Simulation summary

Q: What does HSE06 on r2SCAN geometries give for an O atom (bonded to 2 In, 1 Ga and 1 Zn; 3.77 Å from the defect) at an O vacancy holding one H (charge +1; as H on metal; the missing O was bonded to 1 In, 1 Ga and 2 Zn; nearest metals Zn at 1.7 Å, Zn at 1.8 Å, Ga at 2.1 Å, In at 3.0 Å and Zn at 3.2 Å) in a-InGaZnO4 (cooling rate 3 K/ps) (remark: such values missed their lab check; a learned potential made the glass; includes a lasting rearrangement of the glass)?
A: The ¹⁷O quadrupolar coupling constant C_Q is -1.50 MHz.

Task: estimate the HSE06 ΔSCF on r2SCAN+rVV10 geometries result for a surface O atom (bonded to Si, and to W of the adsorbate; 0.4 Å below the adsorbate-free surface's top heavy atom; one of 2 alike) beside the adsorbed product of the step O-H* + O-WF5* → (O)2WF4* + HF (earlier: WF6 binds at O-H and loses F as HF) on OH-terminated amorphous SiO2 (4.1 OH nm⁻²) (adsorbate coverage of 0.69 per nm²) (remark: its lab check passed, but had no case like this; one small patch, and a learned potential made the glass; the surface is metastable, as it has a lower form; the product may have lower forms).
Answer: oxygen 1s ionisation energy referred to the adsorbate-free surface's vacuum level after calibration against a single measured line 538.22 eV and ΔE_B(O 1s) relative to the substrate line 0.05 eV

Q: What does rev-vdW-DF2//r2SCAN+rVV10 give for the ligand transfer Cl* + BBr3 → Br* + BClBr2, which hands Br to a top Hf atom (originally bonded to 4 O and 3 Cl) on chlorinated monoclinic HfO2(-111), with 9.2 Cl per nm² (1.31 nm² cell) (remark: r2SCAN+rVV10 missed its lab check on barriers; a lower path may exist; includes the strain of a crowded layer)?
A: The energy barrier from the adsorbed state is 1.45 eV, the energy of the TS referenced to the separated reactants is 1.12 eV and the overall activation barrier including product desorption (maximum energy increase from any state to a subsequent one) is 1.45 eV.